First-principles data

r2SCAN+SOC run on ZrTaW2C4 (P21/m), (001) surface, 9.0 Å film (remark: doubtful: it includes the strain energy of another functional's geometry) finished: surface energy = 1.5 J/m2
HSE run on PbMn₂Cl₆ (P3̄1m), (101̄1)-oriented surface, 12.4 Å film finished: mean distance to the nearest neighbour = 2.515 Å, distance between the film's outermost nuclei = 11.51 Å, shortest distance between two atoms = 2.406 Å
r²SCAN run on V₃Ni₄Si₄ (Immm), Ge_Si (8-fold site), 1 in 12 (remark: doubtful) finished: net spin moment of the cell = 10.33 μB
HSE run on MgCdSTe (R3m), (11-20) surface, 6.5 Å film finished: calculated smallest direct gap = 2.662 eV
DFT-LDA run on ordered Cd₀.₂Hg₀.₈Te (Cm), Al_Hg (site 2 of 2), 1 in 12 (remark: doubtful) finished: substitution energy = -0.1 eV
r²SCAN run on SrTiF₆ (R3̄m), (112̄0)-oriented surface, 3.6 Å film finished: surface energy = 0.3 J/m2
GGA-PBEsol run on ordered Cd₀.₂Hg₀.₈S₀.₄Se₀.₆ (I4̄m2), (100)-oriented surface, 4.3 Å film finished: ionization potential = 5.4 eV
r²SCAN run on ordered Cs₀.₄Li₀.₆I (C2/m), (010)-oriented surface, 9.3 Å film finished: surface energy = 0.1 J/m2
GGA-PBEsol run on Zr2TaGe2 (P4/mbm) finished: bulk modulus = 159 GPa
MACE-MPA-0 (machine-learned potential) run on TaSn4S5Se5 (Cm) (remark: doubtful: it includes the strain energy of another functional's geometry) finished: formation energy = -0.4 eV/atom
GGA-PBEsol run on TaNbCN (P3m1), (112̄0)-oriented surface, 4.5 Å film finished: surface energy = 3.1 J/m2
DFT-LDA run on Hf₂Co₂Zn (Immm) (remark: doubtful: it includes the strain energy of another functional's geometry) finished: formation energy = -0.4 eV/atom
r²SCAN run on Ti₃ZnN (P6₃/mmc) finished: lattice constant a = 5.682 Å, lattice constant c = 4.878 Å
PET-OMat-S (machine-learned potential) run on FeCoNi (Pnma) finished: lowest optical phonon at the zone centre (negative if imaginary) = 123.1 cm⁻¹
SevenNet-l3i5 (machine-learned potential) run on MgCN₂ (R3̄m), Ge_N, 1 in 32 finished: substitution energy = 4.6 eV
GGA-PBEsol run on WTi₂SiC₄ (P3m1), Ta_W, 1 in 4 finished: density of states within about 0.4 eV of the Fermi level = 0.271 states/eV per atom
r²SCAN run on BaIrCu (C2/m), (100) surface, 5.3 Å film (remark: doubtful) finished: work function = 2.2 eV
r2SCAN+D3(BJ) run on Cs₂SnCl₆ (P3̄m1), neutral V_Cl, 27-atom cell finished: net spin moment of the cell = 1 μB, largest spin moment on one atom = 0.242 μB
GGA-PBEsol run on Ag₆SnSb (Pmm2) finished: calculated band gap = 0.0 eV
MACE-MPA-0 (machine-learned potential) run on Zr₄V₈W₄CN₇ (Fmm2) finished: shear modulus (Hill average) = 100.7 GPa, Young's modulus (Hill average) = 266.2 GPa, highest zone-centre vibration of the computed cell = 592.6 cm⁻¹, energy of mixing from ZrV2WN2 and ZrV2WC2 in the Pmma structure = 7.400 meV/atom, Poisson's ratio (Hill average) = 0.322, longitudinal speed of sound in a polycrystal = 6.428 km/s
PET-OMat-S (machine-learned potential) run on Mg2CdHgTe4 (I-4), neutral Te interstitial, 32-atom cell, from the pure elements finished: formation energy = 1.2 eV
r2SCAN+SOC run on RbAu₂PSe₄ (I222) finished: hole mass (harmonic mean over directions) = 0.861 m_e
r2SCAN+rVV10 run on Mo2SeTe3 (Cm), sheet, 1 layer finished: cleavage energy = 0.4 J/m2
HSE run on YGaF₆ (Fm3̄m) finished: calculated band gap = 9.0 eV
HSE run on LaScPt2Zn (I-4m2), (100) surface, 8.1 Å film finished: calculated band gap = 0.0 eV
r²SCAN run on double perovskite Sr₂CoNbO₆ (Fm3̄m), neutral Nb_Co, 40-atom cell (remark: doubtful: the cells may be in different spin or electronic states, so their differences needn't come from the stated change) finished: mean outward shift of the defect site's first shell of neighbours = -0.002 Å, largest shift of a host atom = 0.411 Å
r²SCAN run on ordered Zn₀.₆Cd₀.₄S₀.₆Se₀.₄ (Immm) finished: mean distance from Zn to its 6 nearest neighbours = 2.646 Å
HISS run on Mo2CrRuN4 (P-3m1), (10-10) surface, 4.9 Å film finished: density of states within about 0.2 eV of the Fermi level = 0.177 states/eV per atom
GGA-PBEsol run on Hf₂ZrCoNi₂Al₃ (Amm2) finished: formation energy = -0.6 eV/atom
GGA-PBEsol run on ScInMnSe₃ (Cmcm), Hg_In, 1 in 6 (remark: not the ground state) finished: substitution energy = 0.3 eV
PET-OMAD-S+D3(BJ) (machine-learned potential) run on In₃Ga₃SeTe₅ (Cm), Hg_Ga (site 2 of 3), 1 in 9 finished: substitution energy = 0.6 eV
DFT-LDA run on α-La₂W₂O₉, Lu_W (6-fold site), 1 in 4 (remark: doubtful: it includes the strain energy of another functional's geometry) finished: substitution energy = 4.7 eV